Calculated properties

We ran r2SCAN+rVV10 on Be6PdPtTe8 (beryllium palladium platinum telluride) in Pmm2, no. 25 and found that its net spin moment is 0.0 μ_B/atom.
When La4PtSe3 in Cmmm is calculated with r2SCAN+rVV10, the net spin moment is 0.0 μ_B/atom.
We ran hybrid DFT (HSE06) on LaMgIO6 in P312, no. 149 and found that its net spin moment is 0.0 μ_B/atom.
When Li3Mn5Ni5Ge5 (lithium manganese nickel germanide) in Pmmn, no. 59 is calculated with DFT (r2SCAN), the net spin moment is 0.0 μ_B/atom.
When Sr2AuScO4 (strontium gold scandium oxide) in Imma, no. 74 is calculated with DFT (r2SCAN), the net spin moment is 0.0 μ_B/atom.
We ran DFT (r2SCAN) on Y6WO12 (yttrium tungsten oxide) in R-3, no. 148 and found that its net spin moment is 0.0 μ_B/atom.
We ran r2SCAN+rVV10 on KMn2HTe2 in Pmmn, no. 59 and found that its net spin moment is 0.0 μ_B/atom.
We ran DFT (r2SCAN) on Ca7Si2Bi2 in R-3m, no. 166 and found that its net spin moment is 0.0 μ_B/atom.
When Tl2PbS2 in R-3m is calculated with r2SCAN+rVV10, the net spin moment is 0.0 μ_B/atom.
When GaSiCN in R3m, no. 160 is calculated with r2SCANh, the net spin moment is 0.0 μ_B/atom.
We ran DFT (r2SCAN) on K2HgZn2SiTe6 in C2/c, no. 15 and found that its net spin moment is 0.0 μ_B/atom.
We ran DFT (r2SCAN) on CaAl2Si2-type BaMg2As2 in P-3m1, no. 164 and found that its net spin moment is 0.0 μ_B/atom.
We ran DFT (r2SCAN) on HoOsB2 (holmium osmium boride) in Pnma, no. 62 (remark: 4f moments left out) and found that its net spin moment is 0.0 μ_B/atom.
When Ti2VWC4 (titanium vanadium tungsten carbide) in P2/m, no. 10 is calculated with DFT (r2SCAN), the net spin moment is 0.0 μ_B/atom.
We ran DFT (PBEsol) on Ta4O in P2/c and found that its net spin moment is 0.0 μ_B/atom.
We ran DFT (r2SCAN) on BaSrCu2As2 in P-3m1 and found that its net spin moment is 0.0 μ_B/atom.
When WMo2Re intermetallic in Fm-3m, no. 225 is calculated with DFT (r2SCAN), the net spin moment is 0.0 μ_B/atom.
We ran DFT (r2SCAN) on Nd3MoCr2B12 in C2/m (remark: 4f moments left out) and found that its net spin moment is 0.0 μ_B/atom.
We ran r2SCAN+U on CsCuWO4 (cesium copper tungsten oxide) in F-43m, no. 216 and found that its net spin moment is 0.0 μ_B/atom.
We ran r2SCAN+rVV10 on GaAl2As3 (gallium aluminum arsenide) in I-4m2, no. 119 and found that its net spin moment is 0.0 μ_B/atom.
When LaAuPbO (lanthanum gold lead oxide) in P4/nmm, no. 129 is calculated with optB86b-vdW, the net spin moment is 0.0 μ_B/atom.
We ran rev-vdW-DF2 on BiSe in C2/m and found that its net spin moment is 0.0 μ_B/atom.
We ran r2SCAN+U on Ba2CuMoO6 (barium copper molybdenum oxide) in Cmc2_1, no. 36 and found that its net spin moment is 0.0 μ_B/atom.
We ran DFT (r2SCAN) on Ca4MgAl10C10 (calcium magnesium aluminum carbide) in C2/m, no. 12 and found that its net spin moment is 0.0 μ_B/atom.